First-principles data

HSE06 gives In₆P₅As in #5 a minimum nearest-neighbour distance of 2.554 Å.

r2SCAN predicts that NbVC in #12 has a minimum nearest-neighbour distance of 2.080 Å.

r2SCAN predicts that Pd₆ZnIn₅ in #12 has a minimum nearest-neighbour distance of 2.690 Å.

HSE06 predicts that HfV₂O₆ in #12 has a minimum nearest-neighbour distance of 1.660 Å.

PBEsol gives Pb6S5 in C2/m a minimum nearest-neighbour distance of 2.905 Å.

PBEsol predicts that Au₅Sn₂Sb₂ in #12 has a minimum nearest-neighbour distance of 2.767 Å.

r2SCAN gives Zr₅NO₂ in #15 a minimum nearest-neighbour distance of 2.247 Å.

r2SCAN predicts that Y₂NiSi₂ in #12 has a minimum nearest-neighbour distance of 2.373 Å.

HSE06 predicts that AcHO2 in P21 has a minimum nearest-neighbour distance of 0.965 Å.

r2SCAN gives LiFePb₂O₆ in #15 (remark: not the ground state) a minimum nearest-neighbour distance of 1.913 Å.

PBEsol predicts that V₂PtNi₈ in #12 has a minimum nearest-neighbour distance of 2.421 Å.

HSE06 predicts that SrTlO₂Br in #11 has a minimum nearest-neighbour distance of 2.020 Å.

HSE06 predicts that Ba₂GeO₂S₂ in #11 has a minimum nearest-neighbour distance of 1.768 Å.

r2SCAN gives PtPdTe₄ in #12 a minimum nearest-neighbour distance of 2.699 Å.

r2SCAN gives CsClF2 in C2/m a minimum nearest-neighbour distance of 1.868 Å.

PBEsol gives ScAu₅ in #12 a minimum nearest-neighbour distance of 2.863 Å.